Simulation summary

- NiNbO4 (space group I41md): r²SCAN E_f -2.1 eV/atom
- Ga2Te3 (space group Cc): G0W0 with spin-orbit coupling theoretical VBM–CBM gap 1.4 eV [experimental value: Ga2Te3 (sphalerite type, F-43m): band gap = 1.1 eV]
- Gd3CuO6 (space group P-1), element: Cu: harmonic phonons (r²SCAN+U, with PBEsol's Born charges) single-axis r.m.s. atomic displacement √⟨u²⟩ of Cu at T = 0 K (r2SCAN with Hubbard U) 0.0363 angstrom, single-axis r.m.s. atomic displacement √⟨u²⟩ of Cu at T = 298 K (r2SCAN with Hubbard U) 0.065 angstrom
- LaBiO2I2 (space group Pmma): DD-r²SCANH with spin-orbit coupling DD-r²SCANH E_g(min. direct) − E_g(fundamental) 0.08 eV
- Hf2CoCuGe2 (space group P21/m), wavelength: 633, thickness: 10: r²SCAN, from the optical spectrum Drude plasma frequency 1.63 eV
- europium thioaluminate (space group Fddd): r²SCAN average volume per atom 23 Å³/atom
- CsSbO3 (space group Fd-3m): r²SCAN+rVV10 K_0 130 GPa
- Ba2HfS4 (space group I4/mmm): r²SCAN elastic shear modulus 33 GPa, Young's modulus (Y) 84 GPa